With r2SCAN with semicore states, we obtain for an O atom (bonded to 2 In and 1 Ga at 1.87 to 2.20 Å) in a-In–Ga–Zn–O with cation ratio In:Ga:Zn = 2:3:1 (melt-quench model no. 1, without defects) (remark: such values missed their lab check; a learned potential made the glass) a quadrupole coupling C_Q of ¹⁷O of 5.30 MHz. With DD-PBE0 on r2SCAN geometries, we obtain for an extra Cu atom in amorphous Ta3N5 (charge +1, mean over cells) (remark: not checked against measurements; a learned potential made the glass; a lower path may be missing) a barrier to migrate 10 Å from its lowest site of 1.79 eV.